DFT results

Task: estimate the r²SCAN+SOC result for valence-band holes in rhodium sesquioxide(II) (remark: The undoped crystal's own electrons and holes change the coefficient by 10 μV/K or more up to 10¹⁸ per cm³ at 600 K and up to 10¹⁹ at 900 K, and the second set's often at heavier doping and lower temperature too. Those values, of which some even have their sign reversed, hang on the gap, and on giving electrons and holes the same relaxation time. r2SCAN usually makes a gap too narrow. HSE06 gives these bands a gap of 2.53 eV).
Answer: Seebeck coefficient at 300 K (doping 1e+18 per cm³) 716 μV/K, Seebeck coefficient at 300 K (doping 1e+19 per cm³) 518 μV/K, Seebeck coefficient at 300 K (doping 1e+20 per cm³) 326 μV/K and Seebeck coefficient at 300 K (doping 1e+21 per cm³) 164 μV/K

Q: What does r²SCAN+rVV10 give for HgCdSeS (space group R3m)?
A: The highest mode slope is 6.6 cm-1/GPa, the highest mode Gruneisen parameter is 1.52, the least Gruneisen parameter of modes from 50 cm-1 is 1.0 and the bulk modulus is 58 GPa.

Task: estimate the r²SCAN+rVV10 and r²SCAN result for monoclinic BaAg2SiSe2S2 (space group C2, no. 5) (remark: signs depend on the cell's orientation).
Answer: piezoelectric strain coefficient (d34) -0.6 pC/N and piezoelectric strain coefficient (d36) -11.6 pC/N

Q: What does r²SCAN+rVV10 give for Mn2TiS6 (space group P-3m1)?
A: The volume is 18.6 Å³ per atom.

Q: What does r2SCAN meta-GGA give for orthorhombic Y2Au (space group Pnma, no. 62)?
A: The resistivity rise at 300 K is 0.35 % per K, the resistivity at 77 K is 19 μΩ cm, the resistivity of 8nm wire along best of three axes at 300 K is 100 μΩ cm, the current weighted mean free path at 300 K is 3.1 nm, the Drude lifetime at 300 K is 9.1 fs and the electronic thermal conductivity by Wiedemann Franz at 300 K is 7.7 W/(m K).

Q: What does r²SCAN+rVV10 and r²SCAN give for tetragonal KSn2I5 (space group I4/mcm, no. 140)?
A: The mean electronic permittivity is 6.05.

Q: What does r2SCAN meta-GGA give for delafossite AgRhO2 (space group R-3m)?
A: The mean linear thermal expansion (1000 K) is 8.0 ppm/K and the mean linear thermal expansion (1300 K) is 8.1 ppm/K.

Q: What does r2SCAN meta-GGA give for cubic tetracobalt nitride (space group Pm-3m, no. 221) (temp. 600 K) (remark: metallic, and in good metals electrons carry most of the heat; by PBEsol, their part is 16 W/(m K) at 300 K; the lattice part leaves out scattering by electrons, so may be too high)?
A: The lattice thermal conductivity is 4.3 W/(m K), the isotopically pure lattice thermal conductivity is 4.3 W/(m K), the lattice thermal conductivity in 100 nm grains is 3.9 W/(m K), the lattice thermal diffusivity is 1.1 mm²/s, the isochoric heat capacity is 3.87 MJ/(m³ K) and the heat capacity weighted anharmonic linewidth percent of frequency is 3.5.

Task: estimate the r2SCAN meta-GGA result for tetragonal LiBaAgGeS4 (space group I-4, no. 82).
Answer: mean phonon frequency (Li) 289 cm-1, mean phonon frequency (Ag) 64 cm-1, mean phonon frequency (Ba) 84 cm-1, mean phonon frequency (Ge) 213 cm-1 and mean phonon frequency (S) 229 cm-1

Q: What does r²SCAN+rVV10 give for monoclinic Hg3ZrS2Cl6 (space group P2_1/c, no. 14)?
A: The vibrational free energy (50 K) is 28 meV/atom, the vibrational free energy (100 K) is 21 meV/atom, the vibrational free energy (200 K) is -4 meV/atom, the vibrational free energy (298 K) is -40 meV/atom, the vibrational free energy (600 K) is -194 meV/atom and the vibrational free energy (1000 K) is -457 meV/atom.

Q: What does r²SCAN+SOC give for electrons as charge carriers in monoclinic Zn2Sn2As3N (space group C2, no. 5) (remark: The undoped crystal's own electrons and holes change the coefficient by 10 μV/K or more up to 10¹⁸ per cm³ at 300 K, up to 10¹⁹ at 600 K and up to 10¹⁹ at 900 K, and the second set's often at heavier doping and lower temperature too. Those values hang on the gap, and on giving electrons and holes the same relaxation time. r2SCAN usually makes a gap too narrow. HSE06 gives these bands a gap of 0.27 eV)?
A: The Seebeck coefficient at 900 K (doping 1e+18 per cm³) is -54 μV/K, the Seebeck coefficient at 900 K (doping 1e+19 per cm³) is -86 μV/K and the Seebeck coefficient at 900 K (doping 1e+20 per cm³) is -108 μV/K.

Task: estimate the r²SCAN+U result for Ca2MnRhO6 (space group P21/m).
Answer: rms displacement at 298 K (Ca, a) 0.079 Å, rms displacement at 298 K (Ca, b) 0.079 Å, rms displacement at 298 K (Ca, c) 0.077 Å, rms displacement at 298 K (Mn, a) 0.057 Å, rms displacement at 298 K (Mn, b) 0.056 Å and rms displacement at 298 K (Mn, c) 0.056 Å